| formula | space group | functional | result |
|---|---|---|---|
| AuSbO₄ | C2/c | r2SCAN | O 2p orbital occupancy per atom 4.9; barycentre of the filled part of the O 2p band referenced to the valence band edge E_v -3.03 eV |
| SnAl₂Pt₂RhY₃ | Amm2 | r2SCAN | Y 4d orbital occupancy per atom 2.1; centroid of the occupied Y 4d PDOS (E_F = 0) -2.68 eV; Rh 4d orbital occupancy per atom 8.5; centroid of the occupied Rh 4d PDOS (E_F = 0) -2.66 eV; Pt 5d orbital occupancy per atom 9.0; centroid of the occupied Pt 5d PDOS (E_F = 0) -3.61 eV |
| In₃Au₂IrZr₂Hf | Amm2 | r2SCAN | Hf 5d orbital occupancy per atom 2.9; centroid of the occupied Hf 5d PDOS (E_F = 0) -2.31 eV; Zr 4d orbital occupancy per atom 3.0; centroid of the occupied Zr 4d PDOS (E_F = 0) -2.02 eV; Ir 5d orbital occupancy per atom 8.0; centroid of the occupied Ir 5d PDOS (E_F = 0) -2.86 eV |
| Ga₃InPt₂Ca₂ | Cm | r2SCAN | Pt 5d orbital occupancy per atom 9.1; centroid of the occupied Pt 5d PDOS (E_F = 0) -3.59 eV; In 5s orbital occupancy per atom 1.2; centroid of the occupied In 5s PDOS (E_F = 0) -5.76 eV; In 5p orbital occupancy per atom 2.3; centroid of the occupied In 5p PDOS (E_F = 0) -3.01 eV |
| Ga₄Ir₃Rh | P4/mmm | r2SCAN | Ga 4p orbital occupancy per atom 2.1; centroid of the occupied Ga 4p PDOS (E_F = 0) -5.53 eV |
| BiNa₂RbI₆ | R3 | r2SCAN+rVV10 | Rb 4p orbital occupancy per atom 6.0; barycentre of the filled part of the Rb 4p band referenced to the valence band edge E_v -9.74 eV; Bi 6s orbital occupancy per atom 2.0; barycentre of the filled part of the Bi 6s band referenced to the valence band edge E_v -9.92 eV; Bi 6p orbital occupancy per atom 2.3; I 5p orbital occupancy per atom 5.5 |
| NiCuCs₂Cl₆ | I4/mmm | r2SCAN+U+rVV10 | Cl 3p orbital occupancy per atom 5.6; barycentre of the filled part of the Cl 3p band referenced to the valence band edge E_v -1.49 eV |
| Ba2MgAu4Sb3 | P-4m2 | r2SCAN+rVV10 | Ba 5p orbital occupancy per atom 6.0; centroid of the occupied Ba 5p PDOS (E_F = 0) -13.82 eV; Au 5d orbital occupancy per atom 9.7; centroid of the occupied Au 5d PDOS (E_F = 0) -5.01 eV; Sb 5s orbital occupancy per atom 1.8; centroid of the occupied Sb 5s PDOS (E_F = 0) -9.82 eV |
| SnSc₈ | I4/mmm | r2SCAN | Sc 3d orbital occupancy per atom 1.9; centroid of the occupied Sc 3d PDOS (E_F = 0) -0.93 eV; Sn 5s orbital occupancy per atom 1.4; centroid of the occupied Sn 5s PDOS (E_F = 0) -7.86 eV; Sn 5p orbital occupancy per atom 3.5; centroid of the occupied Sn 5p PDOS (E_F = 0) -2.58 eV |
| Sn₂IrLa₈ | C2/m | r2SCAN | La 5d orbital occupancy per atom 2.2; centroid of the occupied La 5d PDOS (E_F = 0) -1.47 eV; La 4f orbital occupancy per atom 0.1; centroid of the occupied La 4f PDOS (E_F = 0) -1.29 eV; Ir 5d orbital occupancy per atom 7.9; centroid of the occupied Ir 5d PDOS (E_F = 0) -2.88 eV |
| Ba₈SbP₃Br₄ | R3̄m | r2SCAN+rVV10 | P 3p orbital occupancy per atom 5.0; barycentre of the filled part of the P 3p band referenced to the valence band edge E_v -0.49 eV; Br 4p orbital occupancy per atom 5.8; barycentre of the filled part of the Br 4p band referenced to the valence band edge E_v -4.25 eV |
| CuMgSi₂P₄ | I4̄ | r2SCAN | Cu 3d orbital occupancy per atom 9.7; centroid of the occupied Cu 3d PDOS (E_F = 0) -2.71 eV; Si 3p orbital occupancy per atom 2.4; P 3p orbital occupancy per atom 4.0; centroid of the occupied P 3p PDOS (E_F = 0) -2.94 eV |
| SnCa₂Ge | P2₁/m | r2SCAN | Sn 5s orbital occupancy per atom 1.6; centroid of the occupied Sn 5s PDOS (E_F = 0) -7.66 eV; Sn 5p orbital occupancy per atom 3.5; centroid of the occupied Sn 5p PDOS (E_F = 0) -2.47 eV; Ge 4s orbital occupancy per atom 1.6; centroid of the occupied Ge 4s PDOS (E_F = 0) -8.60 eV |
| HfCuTlSeS₂ | Cmcm | r2SCAN | Tl 6s orbital occupancy per atom 1.9; barycentre of the filled part of the Tl 6s band referenced to the valence band edge E_v -5.19 eV; Tl 6p orbital occupancy per atom 0.9; Cu 3d orbital occupancy per atom 9.7; barycentre of the filled part of the Cu 3d band referenced to the valence band edge E_v -2.61 eV; Hf 5d orbital occupancy per atom 2.7 |
| CaMnTi₈P₁₂O₄₈ | R3̄ | r2SCAN+U | Mn 3d orbital occupancy per atom 5.1; barycentre of the filled part of the Mn 3d band referenced to the valence band edge E_v -1.87 eV; Ti 3d orbital occupancy per atom 1.9; barycentre of the filled part of the Ti 3d band referenced to the valence band edge E_v -4.13 eV; P 3p orbital occupancy per atom 1.0; barycentre of the filled part of the P 3p band referenced to the valence band edge E_v -5.41 eV |
| AgPt₄La₂As₃ | P4̄m2 | r2SCAN | Ag 4d orbital occupancy per atom 9.8; centroid of the occupied Ag 4d PDOS (E_F = 0) -5.07 eV; As 4s orbital occupancy per atom 1.6; centroid of the occupied As 4s PDOS (E_F = 0) -11.94 eV; As 4p orbital occupancy per atom 3.6; centroid of the occupied As 4p PDOS (E_F = 0) -4.46 eV |